DFT results

| Formula | Space group | Case | Theory | Remark | Result |
|---|---|---|---|---|---|
| TaMoS3Se | Cm, #8 | 2D sheet, 1 layer | rVV10 | doubtful | work function 5.84 eV |
| Fr2KCl3 | P-3m1, #164 | - | DFT-PBEsol | - | volume 38.8 Å³ per atom |
| Ti2VSi6 | C222, #21 | - | DFT-PBEsol | - | bulk modulus 165 GPa |
| Pd6Au5Al | Immm | (001) surface, 6.2 Å film | DFT (r2SCAN) | - | work function 5.13 eV |
| Ru6Cu2IrCo6 | Cm, #8 | - | hybrid DFT (HSE06) | not the ground state; doubtful: it includes the strain energy of another functional's geometry | formation energy 0.16 eV per atom |
| ordered Si0.5Ge0.25Sn0.25 | Fmm2, #42 | - | WC | - | calculated gap between filled and empty levels 0.000 eV |
| Hf2MnIn(110) | P4/mmm, #123 | 4.4 Å film | DFT-PBEsol | - | surface energy 1.72 J/m² |
| TiAgCuAl9 | P4mm, #99 | substitutional cadmium impurity at the aluminum site (Cd_Al) (next to 8 Al, 2 Cu and 2 Ti), 1 in 36 | AM05 | - | density of states within about 0.4 eV of the Fermi level 0.399 states/eV per atom |
| TiV3O6 | R3m, #160 | neutral antisite titanium on the vanadium sublattice (Ti_V) (site 3 of 3), 30-atom cell | DFT (r2SCAN) | doubtful | mean outward shift of the defect site's first shell of neighbours 0.025 Å; largest shift of a host atom 0.296 Å |
| Sc4ZrRh(110) | C2/m, #12 | 6.3 Å film | DFT-PBEsol | - | surface energy 1.59 J/m² |
| InGa5N5As | Cm, #8 | substitutional zinc impurity at the gallium site (Zn_Ga) (site 2 of 5), 1 in 15 | DFT-PBEsol | - | density of states within about 0.4 eV of the Fermi level 0.032 states/eV per atom |
| Bi4Te4SeS | P2/m, #10 | - | vdW-DF3-opt2 | - | formation energy -0.31 eV per atom |